First-principles data

| crystal | case | method | remark | result |
|---|---|---|---|---|
| 4H-SiC | F_C-Fᵢ complex, polytype 4H, defect charge 0, C position with 4-fold Si coordination at 1.89 Å | r²SCAN | - | Bader charge of Si (mean over 2 atoms 2.2 Å from the defect's centre, the 3rd highest in value of 3 sorts there) 2.66 e; QTAIM charge on one Si atom 2.2 Å away from the defect center (2nd highest of the 3 different values there) 2.71 e; QTAIM charge on one Si atom 2.2 Å away from the defect center (highest of the 3 different values there) 2.78 e; average net Bader charge of 2 carbon atoms at a distance of 3.0 Å from the defect centre -2.76 e; average net Bader charge of 4 carbon atoms at a distance of 3.1 Å from the defect centre -2.77 e; QTAIM charge of a single Si atom 3.2 Å away from the defect centre 2.71 e |
| Zr-alloyed SrTiO₃ perovskite with 1 Zr on the Ti sublattice per 4 formula units | (111) film at 0% biaxial strain, space group P1, pseudocubic axes a ≤ b ≤ c, single domain at 0 K and fixed strain | LDA | the same calculation in r2SCAN+rVV10 missed its lab check; a very soft mode makes the permittivity uncertain normal to the film; for one orientation of the dopants; the cell is polar, so this may be a frozen ferroelectric's response; omits the quantum motion that keeps real SrTiO3 non-polar | lowest principal static dielectric constant 56.0; middle principal value of the diagonalised static permittivity tensor 153; largest principal component of the total (electronic + ionic) static dielectric tensor 178 |
| vacuum-separated HfO₂ (001) slab containing 6 cation planes and constructed from the non-centrosymmetric orthorhombic structure (space group Pca2_1) | bulk polarization along c, both surfaces with 2 HCl adsorbed apiece per 26 Å² cell, surface polarity assigned as cleaved | LDA on r2SCAN+rVV10 geometries | not checked against measurements | ΔE_bulk of the parent phase relative to the m-phase (P21/c) 48.6 meV per cation |
| gaseous MeN=CH2⁺ | doublet, cation of: N-methylmethanimine | ωB97X-D3(BJ) | - | Hirshfeld charge of the CH₂ group 0.50 e; Hirshfeld charge on N 0.10 e; Hirshfeld charge of the CH₃ group 0.41 e; Hirshfeld group spin population ρ_spin(CH₂) 0.15; Hirshfeld ρ_s(N) 0.69; Hirshfeld group spin population ρ_spin(CH₃) 0.16 |
| dissociation of adsorbed Si₂H₆ into 2 adsorbed SiH₃ on Mo(110) with 4.5 preadsorbed N(CH₃)₂ per nm² | simulation cell of 1.12 nm² in the surface plane | harmonic transition-state theory on r2SCAN+rVV10//rev-vdW-DF2 | the same calculation in rev-vdW-DF2 missed its lab check on clean surfaces' barriers; it may split as it lands; only an estimate, as no saddle converged | log10(k_f/s⁻¹) at 200 °C 2.5; log10(k_f/s⁻¹) at 300 °C 3.7; log10(k_f/s⁻¹) at 400 °C 4.6 |
| β-Si₃N₄(0001) surface with OH and NH densities of 6.0 and 6.0 nm⁻², respectively | reaction O-H* + Mo(NMe2)4 → O-Mo(NMe2)3* + HNMe2 (Mo(NMe2)4 = tetrakis(dimethylamido)molybdenum), lateral cell area: 1.50 nm² | HSE06-D3(BJ)//r2SCAN+rVV10 | r2SCAN+rVV10 missed its lab check on barriers; from a constrained structure, not a true saddle; the slab has a lower form | activation barrier from the adsorbed state 0.56 eV; transition-state energy referenced to the reactants at infinite separation -0.39 eV |
| clean copper (111) surface | reaction [C4H8S]H* + RuO4 → [C4H8S]ORuO2(OH)* at a full inhibitor layer of butanethiol (bound by BuSH → C4H9S* + ½ H2; 6.1 per nm²), 1.48 nm² surface unit cell, gas-phase pressure of 10 Pa | transition-state theory on optB88-vdW//r2SCAN+rVV10 | not checked against measurements; an unconfirmed saddle; the adsorbed precursor is ionized, so this holds only at about one per cell; with estimated vibrations | log10 of the rate constant from the adsorbed state in s⁻¹ at 250 °C 0.2 |
| gaseous PbMe4 | name: tetramethyllead | ωB97M-V//ωB97X-D3(BJ) | the ion is at best metastable | r_rms (added-electron orbital, anion at its optimized geometry) 2.6 angstrom |